Calculated properties

According to r2SCAN, tetragonal Ca4PdAg3 [No. 123] has a Ca 3d partial density of states at the Fermi level per eV per Ca atom of 0.64, a Pd 4d partial density of states at the Fermi level per eV per Pd atom of 0.073 and an Ag 4d partial density of states at the Fermi level per eV per Ag atom of 0.027. According to r²SCAN+rVV10, monoclinic Nb2IrS6 [No. 12] has an Ir 5d partial density of states at the Fermi level per eV per Ir atom of 0.049, a Nb 4d partial density of states at the Fermi level per eV per Nb atom of 0.44 and a S 3p partial density of states at the Fermi level per eV per S atom of 0.074. At the r2SCAN level, tetragonal Mn3Ni12Si [No. 123] shows a Mn 3d partial density of states at the Fermi level per eV per Mn atom of 0.19, a Ni 3d partial density of states at the Fermi level per eV per Ni atom of 0.53 and a Si 3p partial density of states at the Fermi level per eV per Si atom of 0.25. At the r2SCAN level, tetragonal Y2Sc4Si3O2 [No. 139] shows an Y 4d partial density of states at the Fermi level per eV per Y atom of 0.77, a Sc 3d partial density of states at the Fermi level per eV per Sc atom of 0.68, a Si 3p partial density of states at the Fermi level per eV per Si atom of 0.16 and an O 2p partial density of states at the Fermi level per eV per O atom of 0.034. According to r2SCAN, tetragonal Sc2MnPt3Si4 [No. 115] has a Sc 3d partial density of states at the Fermi level per eV per Sc atom of 0.62, a Mn 3d partial density of states at the Fermi level per eV per Mn atom of 0.31, a Pt 5d partial density of states at the Fermi level per eV per Pt atom of 0.15 and a Si 3p partial density of states at the Fermi level per eV per Si atom of 0.22. At the r2SCAN level, monoclinic Pd6AgZn [No. 12] shows a Pd 4d partial density of states at the Fermi level per eV per Pd atom of 1.01, an Ag 4d partial density of states at the Fermi level per eV per Ag atom of 0.086 and a Zn 3d partial density of states at the Fermi level per eV per Zn atom of 0.005. At the r2SCAN level, orthorhombic TiCo5 [No. 65] shows a Ti 3d partial density of states at the Fermi level per eV per Ti atom of 0.46 and a Co 3d partial density of states at the Fermi level per eV per Co atom of 0.58. According to r2SCAN, tetragonal MgRu2Ga2 [No. 127] has a Ru 4d partial density of states at the Fermi level per eV per Ru atom of 0.30, a Ga 4s partial density of states at the Fermi level per eV per Ga atom of 0.005 and a Ga 4p partial density of states at the Fermi level per eV per Ga atom of 0.094. According to r2SCAN, ErMn6Sn6 [P6/mmm] has an Er 5d partial density of states at the Fermi level per eV per Er atom of 0.55, a Mn 3d partial density of states at the Fermi level per eV per Mn atom of 0.66, a Sn 5s partial density of states at the Fermi level per eV per Sn atom of 0.024 and a Sn 5p partial density of states at the Fermi level per eV per Sn atom of 0.26. According to r2SCAN, Mg2Cu9In [R-3m] has a Cu 3d partial density of states at the Fermi level per eV per Cu atom of 0.11, an In 5s partial density of states at the Fermi level per eV per In atom of 0.13 and an In 5p partial density of states at the Fermi level per eV per In atom of 0.70. At the r2SCAN level, SrRh2Si [Pmmn] shows a Sr 4d partial density of states at the Fermi level per eV per Sr atom of 0.25, a Rh 4d partial density of states at the Fermi level per eV per Rh atom of 0.37 and a Si 3p partial density of states at the Fermi level per eV per Si atom of 0.32. According to r2SCAN, orthorhombic Ca6Pd2In [No. 71] has a Ca 3d partial density of states at the Fermi level per eV per Ca atom of 0.46, a Pd 4d partial density of states at the Fermi level per eV per Pd atom of 0.094, an In 5s partial density of states at the Fermi level per eV per In atom of 0.028 and an In 5p partial density of states at the Fermi level per eV per In atom of 0.76. According to r2SCAN, Mg4Pd7Si6 [Im-3m] has a Pd 4d partial density of states at the Fermi level per eV per Pd atom of 0.15 and a Si 3p partial density of states at the Fermi level per eV per Si atom of 0.25. At the r2SCAN level, tetragonal Ba4MgIn3 [No. 123] shows a Ba 5d partial density of states at the Fermi level per eV per Ba atom of 0.42, an In 5s partial density of states at the Fermi level per eV per In atom of 0.033 and an In 5p partial density of states at the Fermi level per eV per In atom of 0.84. According to r2SCAN, C14 Laves phase SmRe2 has a Sm 5d partial density of states at the Fermi level per eV per Sm atom of 0.36 and a Re 5d partial density of states at the Fermi level per eV per Re atom of 0.86. At the r2SCAN level, Pd3Cu2Zn4 [C2/m] shows a Pd 4d partial density of states at the Fermi level per eV per Pd atom of 0.18, a Cu 3d partial density of states at the Fermi level per eV per Cu atom of 0.080 and a Zn 3d partial density of states at the Fermi level per eV per Zn atom of 0.007. At the r2SCAN level, tetragonal ScMgTi2N [No. 123] shows a Sc 3d partial density of states at the Fermi level per eV per Sc atom of 0.46, a Ti 3d partial density of states at the Fermi level per eV per Ti atom of 0.75 and a N 2p partial density of states at the Fermi level per eV per N atom of 0.032. According to r2SCAN, tetragonal SrPd12 [No. 139] has a Sr 4d partial density of states at the Fermi level per eV per Sr atom of 0.15 and a Pd 4d partial density of states at the Fermi level per eV per Pd atom of 1.50. According to r2SCAN, monoclinic Cu6Au3Zn [No. 11] has a Cu 3d partial density of states at the Fermi level per eV per Cu atom of 0.095, an Au 5d partial density of states at the Fermi level per eV per Au atom of 0.075 and a Zn 3d partial density of states at the Fermi level per eV per Zn atom of 0.007. At the r2SCAN level, orthorhombic Y7InS5 [No. 63] shows an Y 4d partial density of states at the Fermi level per eV per Y atom of 0.79, an In 5s partial density of states at the Fermi level per eV per In atom of 0.017, an In 5p partial density of states at the Fermi level per eV per In atom of 0.22 and a S 3p partial density of states at the Fermi level per eV per S atom of 0.066. According to r2SCAN, orthorhombic ScWMo [No. 74] has a Sc 3d partial density of states at the Fermi level per eV per Sc atom of 1.08, a W 5d partial density of states at the Fermi level per eV per W atom of 0.77 and a Mo 4d partial density of states at the Fermi level per eV per Mo atom of 0.80. At the r2SCAN level, tetragonal Sc3Co2Cu [No. 123] shows a Sc 3d partial density of states at the Fermi level per eV per Sc atom of 0.54, a Co 3d partial density of states at the Fermi level per eV per Co atom of 0.20 and a Cu 3d partial density of states at the Fermi level per eV per Cu atom of 0.14. According to r2SCAN, tetragonal Zr3Co2Ru [No. 123] has a Zr 4d partial density of states at the Fermi level per eV per Zr atom of 0.53, a Co 3d partial density of states at the Fermi level per eV per Co atom of 0.19 and a Ru 4d partial density of states at the Fermi level per eV per Ru atom of 0.25. At the r2SCAN level, hexagonal Ba4SrAl5Sn [No. 187] shows a Ba 5d partial density of states at the Fermi level per eV per Ba atom of 0.20, a Sr 4d partial density of states at the Fermi level per eV per Sr atom of 0.16, an Al 3p partial density of states at the Fermi level per eV per Al atom of 0.22, a Sn 5s partial density of states at the Fermi level per eV per Sn atom of 0.004 and a Sn 5p partial density of states at the Fermi level per eV per Sn atom of 0.30.